{"compound": "bare NiAl(110)", "system": "Ga atom (bonded to 3 C, and to Ni and 2 Al of the surface) of intact adsorbed GaEt3, coverage 1.08 per nm²", "method": "r2SCAN+rVV10", "remark": "at best metastable, as a reacted form is lower", "shortest Ga-C bond distance [Å]": 1.99, "largest bonded Ga–C distance [Å]": 2.12, "Ga–Ni bond length to the surface [Å]": 2.49, "shortest Ga(adsorbate)–Al(surface) bond length [Å]": 2.71, "maximum Ga–Al bond distance to the substrate [Å]": 2.72, "height h above the top non-H atom of the adsorbate-free slab [Å]": 2.1}